DFT results

Task: estimate the r2SCAN result for In2O3 (Pbcn) (remark: doubtful: it includes the strain energy of another functional's geometry).
Answer: energy relative to the Ia-3 phase 38.44 meV atom⁻¹

Task: estimate the PBEsol result for CuCr2O4 (Fd-3m).
Answer: density ρ 5.491 g/cm³, avg. NN distance rNN 1.959 Å, cell length a 8.243 Å and mean distance d_avg of the 4 nearest atoms from the Cu site 1.976 Å
Measurements on CuCr2O4 (Fd-3m) find a = 8.35 Å (spinel). Measurements on CuCr2O4 (phase not stated) find a density of 5.4 g/cm³ (tetragonal crystals).

Task: estimate the HSE06 result for a freestanding sheet of WSSe (biaxially strained in plane by +1.5%) (remark: doubtful).
Answer: E_vac − E_CBM 4.10 eV

Q: What does PBE give for AlGa4InP6 (No. 156)?
A: The calculated minimum direct band gap is 0.942 eV.

Task: estimate the PBEsol result for Ti3SrBa2O9 (No. 65).
Answer: maximum first-shell bond length around strontium 2.791 Å

Task: estimate the PET-OMat-S (machine-learned potential) result for Cu3Ag3N2 (No. 115) (ε_[110] = -1.5%, uniaxial).
Answer: elastic strain energy 0.486 meV atom⁻¹ and longitudinal stress in uniaxial tension (+) or compression (−) -0.620 GPa

Task: estimate the PET-OMat-S (machine-learned potential) result for GeSi3O8 (C2/m) (+2.4% biaxial strain in the (001) plane, other dimensions held).
Answer: elastic strain energy 19.10 meV atom⁻¹ and mean in-plane normal stress in the tension-positive convention 14.33 GPa

Task: estimate the SevenNet-0 (machine-learned potential) result for ordered In0.5Al1.5O3 (No. 8) (-1% biaxial strain parallel to (001)).
Answer: cell volume per atom 10.7 Å3/atom